DFT results

Within HSE06, the (0 1 0) face of MgCd2STe2 (Cm) (11.0 Å thick film) is found to have a surface energy γ of 0.29 J/m2.
A15 niobium-germanium (Pm-3n) was studied in MS2, where its DOS near EF (about ±0.4 eV) equals 1.076 states/eV per atom.
Within r2SCAN, the (1 0 0) face of MgCd2SSe2 (Imm2) (12.6 Å thick film) is found to have an ionisation energy of 6.25 eV.
Within r2SCAN, Hf substituting for Ca in CaLaPd5P2 (P4/mmm) (1 in 4) is found to have a DOS near EF (about ±0.4 eV) of 0.275 states/eV per atom.
Mg3Cd4S4Se3 (P1) was studied in WC, where its computed largest spacing between adjacent energy levels near the Fermi level equals 1.516 eV and its computed ε(lowest unoccupied) − ε(highest occupied) equals 1.516 eV.
PbCd5S6 (Pm) was studied in HISS, where its computed largest spacing between adjacent energy levels near the Fermi level equals 2.495 eV and its computed ε(lowest unoccupied) − ε(highest occupied) equals 2.495 eV.
A substitutional Te impurity at the Sb site (next to 1 Al and 3 Ga) in Ga5Al3As6Sb2 (Pm) (on 1 of 4 sublattice sites) was studied in r2SCAN-L, where its computed largest spacing between adjacent energy levels near the Fermi level equals 0.797 eV and its computed ε(lowest unoccupied) − ε(highest occupied) equals 0.000 eV.
P substituting for N in In3Ga3N2As4 (Cm) (1 in 6) was studied in PBEsol, where its computed ε(lowest unoccupied) − ε(highest occupied) equals 0.000 eV.
Within HSE06, the (1 0 0) face of MnP-type rhodium monoarsenide (11.2 Å thick film) is found to have a work function φ of 4.99 eV.
Within PBEsol, GdSiO (C2/m) is found to have a computed largest spacing between adjacent energy levels near the Fermi level of 0.492 eV and a computed ε(lowest unoccupied) − ε(highest occupied) of 0.492 eV.
A (010) film of WPt3Ni (about 14 Å thick (on the ordered crystal's own axes), with Ir for the outermost Pt) was studied in PBEsol, where its average nearest-neighbour interatomic distance equals 2.600 Å, its geometric thickness (center to center of the outermost atoms) equals 12.03 Å and its nearest-neighbor distance between a substituted site and the rest of the film equals 2.505 Å.
VPd6Au2 (C2/m) was studied in HSE06, where its DOS near EF (about ±0.4 eV) equals 0.424 states/eV per atom, its electron spin polarization in an energy window around EF equals 4.55 % and its maximum site-projected spin moment equals 1.881 Bohr magnetons.